{"compound": "bimolecular gas-phase insertion step SiF₂ + HfCl₄ → Hf(SiClF₂)Cl₃", "method": "PBE0-D3(BJ) on a saddle from the learned potential OrbMol-v2", "remark": "not checked against measurements; DFT didn't confirm this saddle", "transition-state electronic energy relative to the separated reactants (singlet path, step 2 of 2) [kJ/mol]": -42.4}
{"compound": "Al(CH₃CH(CH₂)CH₃)F₂* on Al-terminated Al₃Ti(110)", "method": "optB88-vdW//rev-vdW-DF2", "remark": "the same calculation in rev-vdW-DF2 missed its lab check", "adsorption energy (negative if bound) [eV]": -2.05, "formation energy (against Al(s), CH4(g), HF(g) and H2(g)) [eV]": -2.46}
{"compound": "hydroxylated α-Al₂O₃(0001) surface with 15.3 bridging OH groups per nm²", "system": "band of the umbrella of CH3 bonded to O (3 modes per cell) at the reacting site after the step O-H* + Hf(OMe)4 → O-Hf(OMe)3* + MeOH, slab model with a cell area of 1.4 nm²", "method": "PBEsol", "remark": "not checked against measurements; the product may have lower forms; rough, from few k-points", "infrared intensity (per cell, summed over both in-plane directions) [km/mol]": 11}
{"compound": "wurtzite AlN with Ca on 16.7% of the cation sites and Sn on 16.7% of the cation sites", "system": "stress-free, one quasi-random Al32Ca8Sn8N48 cell", "method": "PBEsol", "remark": "the same calculation in r2SCAN+rVV10 missed its lab check", "electromechanical coupling kt² [%]": 7.2}